DFT results

the RPA on the spins' coupling (on r²SCAN+U's orbitals) predicts that Co₂La₂O₃S₂ [I4/mmm] has an E_AFM − E_FM (RPA) of -49 meV per magnetic atom.

the RPA on the spins' coupling (on r²SCAN+U's orbitals) predicts that Rb2Mn(HPO4)(H2PO4)F2 [P21] (remark: too small to rank the orders) has an E_AFM − E_FM (RPA) of 0.0 meV per magnetic atom.

the RPA on the spins' coupling (on r²SCAN+U's orbitals) predicts that manganese orthogermanate (Mn₂GeO₄) [Pnma] has an E_AFM − E_FM (RPA) of -19 meV per magnetic atom.

the RPA on the spins' coupling (on r²SCAN+U's orbitals) gives VSnO₄ [Cmmm] (remark: too small to rank the orders) an E_AFM − E_FM (RPA) of 1 meV per magnetic atom.

the RPA on the spins' coupling (on r²SCAN+U's orbitals) predicts that potassium chromium trifluoride (KCrF₃) [I4/mcm] has an E_AFM − E_FM (RPA) of -8 meV per magnetic atom and a superexchange interaction via one bridging anion in the random-phase approximation of -4.2 meV.

the RPA on the spins' coupling (on r²SCAN+U's orbitals) predicts that chromium niobate (CrNbO₄) [I4₁md] (remark: too small to rank the orders) has an E_AFM − E_FM (RPA) of 0.0 meV per magnetic atom.

the RPA on the spins' coupling (on r²SCAN+U's orbitals) predicts that Ni₄SrO₈ [R3̄m] (u: 2.0) has an E_AFM − E_FM (RPA) of -5 meV per magnetic atom.

the RPA on the spins' coupling (on r²SCAN+U's orbitals) predicts that PaSrCl₆ [R3̄] (remark: too small to rank the orders) has an E_AFM − E_FM (RPA) of 0.0 meV per magnetic atom.

the RPA on the spins' coupling (on r²SCAN+U's orbitals) gives MgCo4(TeO3)4Br2 [C2/c] (remark: too small to rank the orders) an E_AFM − E_FM (RPA) of -4 meV per magnetic atom.

the RPA on the spins' coupling (on r²SCAN+U's orbitals) gives orthorhombic perovskite VCaO₃ an E_AFM − E_FM (RPA) of -37 meV per magnetic atom and a superexchange interaction via one bridging anion in the random-phase approximation of -18.3 meV.

the RPA on the spins' coupling (on r²SCAN+U's orbitals) gives Cu₂MgP₂O₈ [P1] an E_AFM − E_FM (RPA) of -2 meV per magnetic atom.

the RPA on the spins' coupling (on r²SCAN+U's orbitals) predicts that pyrochlore V₂Lu₂O₇ (remark: too small to rank the orders) has an E_AFM − E_FM (RPA) of 4 meV per magnetic atom.